Calculated properties

- a-In–Ga–Zn–O with cation ratio In:Ga:Zn = 1:4:1, O atom (bonded to 1 In and 2 Ga at 1.86 to 2.19 Å), non-defective cell, melt-quench realization 3: LAK on r²SCAN geometries (remark: such values missed their lab check; a learned potential made the glass) ¹⁷O NMR quadrupolar coupling parameter C_Q 3.49 MHz
- the reaction (CH3)3CNH2* → CH3C(CH2)(CH3)NH2* + H* on Ir(111) precovered with 7.8 CO per nm², 1.03 nm² cell: RPBE//rev-vdW-DF2 (remark: the layer rearranges into a higher form than its reference, and a lower one may exist; the reactant is unbound in this method, so this means little) activation barrier relative to the adsorbed reactant 1.52 eV
- model structure 3 for the SiO₂-on-Si(001) system, Si atom (bonded to 3 O at 1.61 to 1.62 Å and 1 Cl at 2.03 Å; bonded to the added Cl; 3.7 Å into the amorphous SiO2 from the interface) at an O dangling bond (backed by one Si) with Cl in place of the O (charge 0; 5.5 Å into the amorphous SiO2 from the interface) in a stack: HSE06 ΔSCF (remark: atoms' shifts narrowly missed their lab check; one small model of the interface; the frozen core made Si's shifts 12% too large in test molecules) Si 2p core-level shift relative to the same atom in the defect-free structure 0.44 eV
- zircon-type HfSiO₄, Sb substituting for Hf (SbHf), net magnetization 1 μB (q = 0), 0 μB (q = -1): HSE06 (remark: one charge is never the lowest (negative U); such barriers missed their lab check, and real ones can be far lower) electron capture barrier Eb (classical, CCD, initial charge state q = 0) 1.59 eV, Marcus activation energy for electron capture by the defect in charge state 0 1.82 eV, classical h⁺ capture barrier (CCD curve crossing, q_initial = -1) 1.16 eV, nonradiative hole capture barrier in the Marcus approximation, charge state -1 before capture 0.84 eV
- cubic Y₂O₃, Hf-vacancy pair (HfY–VO), defect charge 0, S = 1/2, Y position (6 × O, d_avg = 2.28 Å), ~C1 point symmetry: HSE06 total hafnium spin population 0.06 electrons, total oxygen spin population 0.34 electrons, total yttrium spin population 0.60 electrons
- bilayer of GaSe-type GaInSe2 (Se-In-Ga-Se from the bottom) on GaSe-type GaInSe2 (Se-Ga-In-Se from the bottom) in AbbA AccA stacking, bottom-up stacking notation, uppercase anions: optB86b-vdW (remark: not checked against measurements; sensitive to the choice of valence shells) ΔE relative to AbbA BaaB stacking 75.23 meV per unit cell, vertical distance between the nearest atomic planes of adjacent layers 3.738 Å
- orthorhombic TiSi in Pnma, P at an interstitial site (Pᵢ), P at its most stable position, relative to P2 gas: r²SCAN+rVV10 on rescaled r²SCAN geometries (remark: not checked against measurements) heat of solution without zero-point correction 1.91 eV, energy of dissolution (r2SCAN ZPVE included) 1.95 eV
- Si, Al-Ga pair (AlSi–GaSi), net magnetization 0 μB (q = 0), 1 μB (q = -1): r2SCAN (remark: such values missed their lab check) emission FWHM at 0 K for electron capture in charge state 0 0.17 eV, PL band width W(0 K) for hole capture by the -1 state 0.10 eV
- reaction Si3H8* → SiH3SiH2* + SiH3* on Co/Si-terminated CoSi(100) precovered with 1.9 (EtCp) per nm², cell cross-section 1.56 nm^2: rev-vdW-DF2 (remark: not checked against measurements; it may split as it lands) surface reaction energy ΔE, each adsorbate in its own cell -1.02 eV
- amorphous InGaZnO4 (cooled at 270 K/ps), O atom (bonded to 2 Ga and 1 Zn; 3.34 Å from the defect) at interstitial H (charge +1; as a hydroxyl; nearest metals Zn at 2.3 Å, Zn at 2.5 Å, Ga at 2.7 Å, Ga at 3.0 Å and In at 3.0 Å): HSE06 on r²SCAN geometries (remark: such values missed their lab check; a learned potential made the glass) ¹⁷O NMR quadrupolar coupling parameter C_Q 5.16 MHz
- originally bare monoclinic HfO₂(-111) on which O has been replaced by 2 F at 0.8 per nm², recoil ejection of HfF from the surface, outward-normal kick to the whole HfF group incl. shared ligands, 6 Hf-O and 2 F-Hf bonds to the surface, Hf 1.59 Å below the highest atom, 1.31 nm² cell, 0 K: r2SCAN mean partial charge from Bader analysis on the oxygen attached to it before momentum transfer -1.31 e
- MgZnO₂ in space group Pmc2₁ doped to 2.6×10²¹ cm⁻³ with Nb on the Mg sublattice (12.5% of sites), neutral dopants arranged periodically in an ordered alloy, fixed undoped r2SCAN cell, without spin-orbit interaction: LAK on r²SCAN geometries (remark: the same calculation in HSE06 missed its lab check) theoretical carrier-induced bandgap shift at matched electron density (undoped host, uniform neutralising background) -0.029 eV, absorption-edge blueshift for the pristine host with as many added electrons and a uniform compensating background 1.556 eV, electron optical mass in the jellium-doped pure host at equal carrier density 0.595 m_0, bare free-carrier plasmon energy of the impurity-free host with the same number of added electrons in jellium 2.48 eV
- amorphous InGaO_x (In/Ga = 1/2), Ga atom (with a share of the trapped electrons; neighbours O at 1.92, 1.94 and 1.95 Å; nearest metal Ga at 2.68 Å; 1.64 Å from the defect) at an O vacancy (charge 0; the missing O was bonded to 3 Ga; nearest metals Ga at 1.5 Å, Ga at 1.6 Å, Ga at 2.6 Å, In at 3.1 Å and Ga at 3.4 Å): LAK ΔSCF on r²SCAN geometries (remark: not checked against measurements; a learned potential made the glass) Ga 2p core-level binding energy shift relative to the Ga average in the defect-free film -0.69 eV
- α-CaF₂, La-H pair (La_Ca–Hᵢ), charge 0, C4v symmetry, local vibrational mode: the 2nd highest of 2, 2-fold degenerate: PBEsol at r²SCAN's lattice harmonic vibrational wavenumber 915 cm^-1
- the transition state of the gas-phase abstraction Pt(CH3)2(cod) + Br → Pt(CH2)(CH3)(cod) + HBr, doublet path; cod: 1,5-cyclooctadiene: ωB97X-D3(BJ) d(C–H) of the breaking bond 2.37 Å, order of the breaking carbon-hydrogen bond from Mayer analysis 0.04, incipient Br–H bond distance 1.45 Å, Mayer bond order (MBO) of the Br–H bond being formed 0.84
- reaction Ni(CH2CHCH2)2* → Ni(CH2CHCH2)* + CH2CHCH2* on Ni-terminated δ-Ni2Si(100) (axes b < a < c) precovered with 13.4 Si per nm², cell cross-section 1.05 nm^2: harmonic transition-state theory on rev-vdW-DF2 (remark: this method missed its lab check on clean surfaces' barriers; the surface itself rearranges; may be too fast, as any rise to the separated fragments isn't counted) decadic logarithm of the forward rate coefficient in s⁻¹ at 200 °C 9.7, decadic logarithm of the forward rate coefficient in s⁻¹ at 300 °C 10.3, decadic logarithm of the forward rate coefficient in s⁻¹ at 400 °C 10.6, log10 of the reactive sticking coefficient at 300 °C 0.0